Task: estimate the r²SCAN result for Au on In's site in zinc-blende InP in F-43m (net spin 1 μB at charge -1 and 0 μB at charge -2) (remark: such energies were too low in their lab check).
Answer: vertical emission energy for radiative electron capture at charge state -1 0.22 eV, vertical defect-to-conduction-band transition energy, initial charge -2 0.46 eV, classical (Franck-Condon) emission energy for radiative hole capture at charge -2 0.57 eV and Franck-Condon photoionization energy for hole release from charge -1 0.81 eV

Task: estimate the LDA result for the perovskite compound SrTiO3 ((001) film clamped to the lattice of SrMoO3, space group Ima2, pseudocubic axes a ≤ b) (remark: not checked against measurements; omits the quantum motion that keeps real SrTiO3 non-polar).
Answer: average polar displacement of Ti along a 0.092 Å, average polar displacement of Ti along b 0.092 Å and average polar displacement of Ti along c 0.000 Å

Task: estimate the LAK on r2SCAN geometries result for a Ga atom (bonded to 4 O; 3.91 Å from the defect) at an O vacancy (charge 0; the missing O was bonded to 2 In and 1 Ga; nearest metals In at 1.0 Å, In at 2.2 Å, Ga at 2.9 Å, Ga at 3.4 Å and Zn at 3.7 Å) in a-InGaZnO4 (cooling rate 270 K/ps) (remark: such values missed their lab check; a learned potential made the glass; the structure isn't a minimum in HSE06).
Answer: ⁷¹Ga QCC (C_Q) 24.1 MHz

Q: What does scalar-relativistic MP2 give for a neutral F atom interacting with a neutral Mn atom in vacuum (lowest electronic state found, relative to the separated-atom limit) (remark: not checked against measurements)?
A: The V(r = 1.5 Å) is -2.773 eV.

Q: What does PBEsol + Boltzmann transport with a constant mean free path give for A15 Mo3Ga (r2SCAN lattice parameters and atomic positions) (remark: the same calculation in r2SCAN missed its lab check)?
A: The weak-field ordinary Hall coefficient at 295 K is -2.12 ×10⁻¹⁰ m³/C.

Q: What does r2SCAN+rVV10 give for a (11-20) slab in vacuum with 10 cation layers cleaved from bulk wurtzite AlN (space group P6_3mc) (each surface carrying 3 added H2O per 27 Å²) (remark: not checked against measurements)?
A: The cation interlayer distance d_1,2, counted from the surface and averaged over the two sides of the slab is 2.370 Å, the cation interlayer distance d_2,3, counted from the surface and averaged over the two sides of the slab is 1.583 Å, the cation interlayer distance d_3,4, counted from the surface and averaged over the two sides of the slab is 1.534 Å, the cation interlayer distance d_4,5, counted from the surface and averaged over the two sides of the slab is 1.558 Å and the cation interlayer distance d_5,6, counted from the surface and averaged over the two sides of the slab is 1.545 Å.

Task: estimate the r²SCAN result for an In atom (neighbours O at 2.04, 2.12, 2.12 and 2.31 Å; H at 1.87 Å; nearest metal Zn at 3.19 Å; 1.87 Å from the defect) at an O vacancy holding one H (charge +1; as H on metal; the missing O was bonded to 3 In and 1 Zn; nearest metals In at 2.0 Å, In at 2.2 Å, Zn at 2.3 Å, In at 2.4 Å and Zn at 3.2 Å) in amorphous InGaZnO_x (In/Ga/Zn molar ratio 4/1/1) (remark: not checked against measurements; a learned potential made the glass; without the cell's charged background, about 0.2 eV higher per unit of positive charge; with the core hole its sign may differ).
Answer: In 1s XPS binding energy shift (initial-state approximation) referenced to the mean of all In sites in the defect-free film 0.37 eV and defect-induced initial-state shift in the In 1s binding energy of the same atom 0.46 eV

Q: What does RPBE on rescaled rev-vdW-DF2 geometries give for Sn_Rh in the outermost atomic layer of Rh(110) (remark: the same calculation in rev-vdW-DF2 missed its lab check on pure metals; reference state: run without spin, though it may be magnetic)?
A: The segregation energy relative to the equivalent site 5.2 Å below the surface (negative if this site is favored) is -1.55 eV.